Sc4AsSe4 in I4/m, (001) surface, 8.1 Å film by r2SCAN meta-GGA -> mean density of states in a window of roughly ±0.2 eV centred on E_F 0.356 states/eV per atom
CuZnBi in F4̄3m, cubic, (110) surface plane, thickness t = 6.6 Å by GGA-PBEsol -> work function Φ 4.39 eV
ordered MgTe₀.₇₅Se₀.₂₅ in Pm3̄m, cubic by HSE06 hybrid DFT -> photon energy at which the absorption coefficient reaches 10 μm⁻¹ 3.449 eV, optical reflectivity at a wavelength of 589 nm 23.47 %, RI at 589 nm 2.879, 589 nm extinction coefficient 0.006, RI at 193 nm 2.445, 193 nm extinction coefficient 2.335
Mg₅MnPt₆ in Immm, orthorhombic by r2SCAN meta-GGA -> enthalpy of formation -0.88 eV atom⁻¹